{"compound": "InGaZnO4 (amorphous, quench rate = 270 K/ps)", "system": "13 non-hydroxyl O atoms (those within 4 Å of the defect) at interstitial H (charge +1; as a hydroxyl; nearest metals Zn at 2.4 Å, Zn at 2.6 Å, In at 2.7 Å, Ga at 3.0 Å and In at 3.0 Å)", "method": "r2SCAN", "remark": "not checked against measurements; a learned potential made the glass; includes a lasting rearrangement of the glass; without the cell's charged background, about 0.2 eV higher per unit of positive charge", "mean initial-state O 1s binding-energy shift (relative to the same atoms without the defect) [eV]": 0.03}